Simulation summary

Task: estimate the transition-state theory on ωB97M-V//r2SCAN+rVV10 result for the etch step H(g) → H (on its neighbour O), with none of the surface's bonds parted, though O-Si is stretched to 2.3 Å (the first reaction of H• near the Si-O back bond of (*O)2(*S)SiF; S in place of one of the site's O neighbours) on α-cristobalite SiO2(101) with 4.9 single silanols per nm² (1.63 nm² cell) (remark: r2SCAN+rVV10 missed its lab check on barriers; another bond may react more easily; semilocal DFT tends to lower or remove radicals' barriers).
Answer: log10 of the reaction rate per free site (s⁻¹) from the gas at 1 Torr and 25 °C -25.6, log10 of the reaction rate per free site (s⁻¹) from the gas at 1 Torr and 250 °C -12.5 and log10 of the reaction rate per free site (s⁻¹) from the gas at 1 Torr and 600 °C -5.5